First-principles data

When a calcium-on-strontium substitution (Ca_Sr) in monoclinic Sr2Pd3 intermetallic [C2/c, #15] (1 in 12) is calculated with DFT-r2SCAN, the substitution energy is -0.1 eV. We ran r²SCAN+D3(BJ) on a cadmium-on-zinc substitution (Cd_Zn) (site 1 of 4) in monoclinic ordered Mg0.5Zn0.5Se [Cm, #8] (1 in 8) and found that its substitution energy is 0.2 eV. When a lanthanum-on-scandium substitution (La_Sc) in orthorhombic Sc2Pd5Al intermetallic [Pbam, #55] (1 in 8) is calculated with MS1 (remark: doubtful: it includes the strain energy of another functional's geometry), the substitution energy is 1.3 eV. When a sulfur-on-tellurium substitution (S_Te) in cubic F1 Na3 Te1 [Pm-3m, #221] (1 in 8) is calculated with DFT-HSE06 (remark: doubtful: it includes the strain energy of another functional's geometry), the substitution energy is 0.1 eV. When a gold-on-silver substitution (Au_Ag) (site 1 of 3) in tetragonal Ag6Cu intermetallic [I4/mmm, #139] (1 in 30) is calculated with MACE-MPA-0 (machine-learned potential), the substitution energy is -0.2 eV. When a tungsten-on-plutonium substitution (W_Pu) in cubic plutonium monoselenide [Fm-3m, #225] (1 in 16) is calculated with DFT-r2SCAN, the substitution energy is 8.0 eV. We ran DFT-r2SCAN on a cobalt-on-titanium substitution (Co_Ti) in titania-II [Pbcn, #60] (1 in 8) and found that its substitution energy is 8.0 eV. When a tellurium-on-sulfur substitution (Te_S) in rhombohedral sodium bisulfide [R3m, #160] (1 in 12) is calculated with rVV10 (remark: doubtful: it includes the strain energy of another functional's geometry), the substitution energy is 1.5 eV. We ran DFT-HSE06 on a silicon-on-thallium substitution (Si_Tl) (6-fold site) in orthorhombic Cl9 Nb2 S4 Tl5 [Immm, #71] (1 in 10) (remark: doubtful: it includes the strain energy of another functional's geometry) and found that its substitution energy is 3.4 eV. When Bi substituting for Sb in Ni6SiSb [P4/mmm] (1 in 4) is calculated with DFT-r2SCAN, the substitution energy is 1.4 eV. We ran DFT-r2SCAN on a silicon-on-gallium substitution (Si_Ga) in tetragonal ordered AgGa0.5Al0.5O2 [I-4, #82] (1 in 4) and found that its substitution energy is -2.7 eV. When a silicon-on-magnesium substitution (Si_Mg) in geikielite (magnesium metatitanate) [R-3, #148] (1 in 8) is calculated with DFT-PBEsol, the substitution energy is 2.9 eV. We ran DFT-PBEsol on a phosphorus-on-nitrogen substitution (P_N) (next to 2 Al, 3 In and 1 Sc) in monoclinic scandium indium aluminum nitride (Sc2In3AlN6) [P2/m, #10] (1 in 12) and found that its substitution energy is 2.3 eV. When a niobium-on-hafnium substitution (Nb_Hf) in hexagonal dihafnium sulfide [P6_3/mmc, #194] (1 in 16) is calculated with vdW-DF-C09 (remark: doubtful: it includes the strain energy of another functional's geometry), the substitution energy is 0.9 eV. We ran PET-OMat-S (machine-learned potential) on a cadmium-on-germanium substitution (Cd_Ge) in orthorhombic magnesium germanium nitride [Pna2_1, #33] (1 in 8) and found that its substitution energy is 5.1 eV. We ran r²SCAN-L on a hafnium-on-tantalum substitution (Hf_Ta) (site 2 of 4) in monoclinic ordered Ta0.5Nb0.5As0.125P0.875 [Cm, #8] (1 in 8) (remark: doubtful: it includes the strain energy of another functional's geometry) and found that its substitution energy is -0.4 eV.